Simulation summary

When KNaBaO2 [P2_1/m, No. 11] is calculated with r2SCAN+rVV10, the rigidity modulus is 22 GPa and the modulus of elasticity is 57 GPa.